{"formula": "MgO(100) (clean surface)", "case": "surface Mg atom (bonded to 5 O, and to Cl of the adsorbate; 0.1 Å above the adsorbate-free surface's top heavy atom) beside intact adsorbed MoO2Cl2, θ = 0.71 nm⁻²", "xc": "PBEsol ΔSCF on r2SCAN+rVV10 geometries", "remark": "its lab check passed, but had no case like this; its calibration, in a metal, may not carry over; a bond of the surface opens", "Mg 2p3/2 XPS peak position on a binding-energy scale zeroed at the adsorbate-free surface's vacuum level and calibrated with one measured line [eV]": 53.66}